DFT results

With DFT (LDA), we obtain for MgCdHg3O5 in P1 (remark: doubtful: the cell and its end members may not have kept one structure) an energy of mixing from MgCd4O5 and MgHg4O5 in the I-4 structure of -3.399 meV/atom. With DFT (PBEsol), we obtain for HgCd3MgO5 in P1 (remark: doubtful: the cell and its end members may not have kept one structure) an energy of mixing from MgCd4O5 and MgHg4O5 in the I-4 structure of -2.153 meV/atom.